BiSbTe3 (P2/m), I on Te's site, an ordered alloy, on the 2n site with 1 Sb + 2 Bi neighbours at a mean 3.04 Å by HSE06 → distance between I and its nearest neighbor Bi in the +1 charge state 3.24 Å, displacement of I from the lattice site in charge state +1 0.05 Å